TaCu₃Te₄ (1 0 0) surface (P4̄3m) by r2SCAN (remark: may be polar) -> surface energy σ 0.53 J/m²
aragonite (CaCO₃), (1 1 2) surface by r2SCAN -> surface energy σ 0.60 J/m² [experiment: CaCO3 (R-3c): surface energy 0.23 J/m² (single crystal, solid-vapour)]
Ta₄Sn₃O₁₃ (112̄0) surface (R3m) by r2SCAN -> surface energy σ 0.92 J/m²
Fe2CoAs2P4 (P-1), (10-2) surface, no spin by r2SCAN (remark: may be polar) -> surface energy σ 1.62 J/m²
FeMn₂N₃ (1 1 0) surface (I4/mmm) by r2SCAN -> surface energy σ 0.84 J/m²
SnBaF₆ (101̄0) surface (R3̄) by r2SCAN -> surface energy σ 0.37 J/m²
Si₂ON₂ (0 1 0) surface (Aea2) by r2SCAN -> surface energy σ 2.86 J/m²
InAgTi (3 3 1) surface (F4̄3m) by r2SCAN (remark: may be polar) -> surface energy σ 1.00 J/m²
Sr₂PH (0 0 1) surface (P2₁/c) by r²SCAN+rVV10 -> surface energy σ 0.79 J/m²
Sn₅SrBa₄O₁₅ (1 0 0) surface (P4/mmm) by r2SCAN -> surface energy σ 1.22 J/m²
WAg₄O₅ (3 0 1) surface (I4̄) by r²SCAN+U (remark: may be polar) -> surface energy σ 0.48 J/m²
α-CsSb (P212121), (101) surface by r2SCAN -> surface energy σ 0.14 J/m²
Zr₃Te₄Se₂ (0 0 1) surface (C2/m) by r²SCAN+D4 -> surface energy σ 0.12 J/m²
SnZnN₂ (112̄0) surface (P3m1) by r2SCAN -> surface energy σ 1.52 J/m²
BOF (0 0 1) surface (Pbca) by r2SCAN -> surface energy σ 0.03 J/m²
Bi₃CaO₆ (112̄3) surface (R3̄) by r2SCAN (remark: perhaps lowered by a distortion) -> surface energy σ 0.27 J/m²
PdScHo (1 1 2) surface (Pnma) by r2SCAN -> surface energy σ 1.26 J/m²
NiSrO₃ (2 0 1) surface (C2/m), without spin polarization by r²SCAN+U+rVV10 (remark: may be polar) -> surface energy σ 1.48 J/m²
CsSbCl₃ (1 1 0) surface (Pm3̄m) by r²SCAN+rVV10 -> surface energy σ 0.04 J/m²
PdBaS (1 1 1) surface (P2₁3) by PBEsol -> surface energy σ 0.60 J/m²
Sc₄Sb₄SeS₁₁ (0 0 1) surface (P1) by r2SCAN (remark: may be polar) -> surface energy σ 0.42 J/m²
ZnSnB₂O₆ (101̄7) surface (R3̄) by r2SCAN -> surface energy σ 0.96 J/m²
IrOsRe₂ (1 0 0) surface (Pmm2) by r2SCAN -> surface energy σ 3.13 J/m²
Pd₄Lu₅La₃ (1 1 0) surface (P4/mmm) by r2SCAN -> surface energy σ 1.00 J/m²